bare (110)-oriented tungsten surface, surface W atom (bonded to 10 W, and to Cl of the adsorbate; level with the adsorbate-free surface's top heavy atom; one of 6 alike) beside reacted PCl3 (split into P (on W) and 3 × Cl (on W)), θ = 0.88 nm⁻²
functional: r2SCAN ΔSCF on r2SCAN+rVV10 geometries
remark: its lab check passed, but had no case like this; other products may be lower
core-level W 4f7/2 binding energy (from the Fermi level, calibrated to one measured line): 31.26 eV
core-level W 4f7/2 binding-energy shift (relative to the substrate's own line): -0.13 eV
initial-state part of the W 4f7/2 shift (relative to the substrate's own line): 0.01 eV
final-state (screening) part of the W 4f7/2 shift (relative to the substrate's own line): -0.14 eV